Calculated properties

The band of the torsion of OH bonded to Si (one mode per cell) at the reacting site after the step O-SiMe3* + ZrCp(NMe2)3 → O-Zr(C5H5)(NMe2)2* + SiMe3(NMe2) (earlier: SiMe3(NMe2) binds at O-H and loses NMe2 as HNMe2) on Q³ α-cristobalite SiO$_{2}$(101) surface (4.9 SiOH nm⁻²) (1.6 nm² cell) was studied in rev-vdW-DF2 (remark: such values missed their lab check in r2SCAN+rVV10; the product may have lower forms), where its harmonic wavenumber equals 1001 cm-1.